Calculated properties

W3MoO12 (I4mm), -2.4% uniaxial strain along [110] | HSE06@PBE | computed Eg 1.97 eV
TiVMn (Imma, #74), constrained to the ZrVMn lattice | r2SCAN | computed Eg 0.00 eV
PtTe2, sheet, uniaxial ε = +1.5% along the shortest lattice translation | r2SCAN | computed Eg 0.81 eV
CdZn4Te5 (I-4m2, #119), ε_biax = +1.5% in the (001) plane | LDA | computed Eg 1.02 eV
HfSn3Se8, sheet, -2% biaxial strain in its plane | PBEsol | computed Eg 0.00 eV
Ag5Pb2O6 (P-31m, #162), +2.25% shear, axes [0001] and [11-20] | PBEsol | computed Eg 0.00 eV [experiment: unstrained Ag5Pb2O6 (P-31m): band gap = 0 eV (a metal, no gap)]
SnGe (P3m1, #156), ε_biax = -2% in the (0001) plane | r2SCAN | computed Eg 0.00 eV
Mo2Pt3Pd (Pmm2, #25) | LDA (VWN) | computed Eg 0.00 eV
Mg2YNbO6 (Cc) | PBE0 | computed Eg 5.68 eV
HfGeO4 (P-4m2, #115) | LAK | computed Eg 1.97 eV
LaLuO3 (P21/m, #11) | HSE06@PBE | computed Eg 5.94 eV [experiment: LaLuO3 (perovskite, Pnma): optical gap = 5.6 eV]
WMoO6, sheet, uniaxial strain of +1.5% parallel to the shortest primitive vector, no Poisson relaxation | PBEsol+U | computed Eg 1.38 eV
Ge2Sc2Se5 (P-3m1, #164) | r2SCAN | computed Eg 0.97 eV
TaW2Mo2C5 (P3m1, #156) | r²SCAN+SOC | computed Eg 0.00 eV
InBN2 (R3m, #160) | GW (G₀W₀@PBE) | computed Eg 1.63 eV
FeCo2Ni (C2/m, #12) | r²SCAN+rVV10 | computed Eg 0.00 eV